{"compound": "YSc2HfS6", "space_group": "R3", "method": "DFT-r2SCAN", "mean Bader atomic volume of yttrium [Å3]": 14.6, "mean Bader atomic volume of scandium [Å3]": 10.5, "mean Bader atomic volume of hafnium [Å3]": 12.9, "mean Bader atomic volume of sulfur [Å3]": 28.7}
{"compound": "WSiO5", "space_group": "C2/c", "method": "DFT-r2SCAN", "bulk modulus B0 [GPa]": 84}
{"compound": "K2Li2CeS4", "space_group": "C2/m", "method": "DFT-r2SCAN", "me*[010] [m₀]": 22}
{"compound": "ordered Ba0.75Ca0.25I2", "space_group": "Cm", "method": "r2SCAN+rVV10", "energy above the convex hull [meV per atom]": 51, "cohesive energy [eV per atom]": 3.69, "density [g/cm3]": 4.45, "E_form (SOC) [eV per atom]": -1.965}